Simulation summary

thermal ALD of Ir on Ir(111) from Ir(hfac)(CO)2, then O2, then H2 (doses: 10 Pa for 2 s then 100 Pa for 10 s then 100 Pa for 10 s, with 5 s purges, hfac: hexafluoroacetylacetonate) was studied in a mean-field microkinetic model on optB88-vdW//rev-vdW-DF2 (worse than guessing on published processes) (remark: this model missed its lab check; the model has no sink for the precursor's carbon, so any that stays limits growth; no sign that the precursor is stable; near this end, the outcome rests on a by-product's vapour pressure, which is very unsure), where its upper temperature limit of the ALD window (scanned from 50 to 400 °C) equals 400 °C.
the Rh(C2H4)2(acac)/purge/H2O/purge cycle for thermal ALD of Rh on Rh(100) (doses: 10 Pa for 2 s then 100 Pa for 10 s, with 5 s purges, acac: acetylacetonate) was studied in a mean-field microkinetic model on rev-vdW-DF2 (worse than guessing on published processes) (remark: this model missed its lab check; the model has no sink for the precursor's carbon, so any that stays limits growth; no sign that the precursor is stable; saturation is unsure, as dense layers rebuild the surface; rests on which adsorbates are assumed to crowd each other; the precursor may go on decomposing, so the real window may end far lower; the film may be impure), where its upper temperature limit of the ALD window (scanned from 50 to 400 °C) equals 400 °C.